DFT results

## monoclinic hafnium oxide [P2_1/c], substitutional S on the O site neighboring Li at an interstitial site
PBE0 results
remark: some electrons of S_O–Li_i(0) may be the host's own; a level of S_O–Li_i may be missing
binding energy of the complex (S_O^0 + Li_i^0 -> (S_O–Li_i)^0, energy cost of separating the pair): 0.27 eV